Simulation summary

*CH$_{2}$C(C)CH + *O → *CH$_{2}$C(C)C + *OH on Ru(0001)
functional: rev-vdW-DF2
remark: not checked against measurements
ΔE$_{rxn}$ (species adsorbed separately): 0.93 eV

dissociation of CH$_{3}$* into CH$_{2}$* and H* on N-terminated ε-TaN(10-11)
functional: optB88-vdW//rev-vdW-DF2
remark: not checked against measurements
ΔE$_{rxn}$ (species adsorbed separately): -0.59 eV

the reaction SiCl2N(CH3)2* → SiClN(CH3)2* + Cl* on Ru/Si-terminated CsCl-type RuSi(110)
functional: RPBE//rev-vdW-DF2
remark: not checked against measurements
ΔE$_{rxn}$ (species adsorbed separately): 0.21 eV

reaction Mo((CH3)3CN)2(N(CH3)2)* → Mo((CH3)3CN)2* + N(CH3)2* on Mo(110)
functional: r²SCAN+rVV10//rev-vdW-DF2
remark: this method puts whole depositions too far uphill; a ligand is bound by another atom than usual
ΔE$_{rxn}$ (species adsorbed separately): -0.92 eV